compound; space group; functional; formation energy [eV/atom]
Ba3WO6 (tribarium tungstate); Fm-3m; r2SCAN; -2.87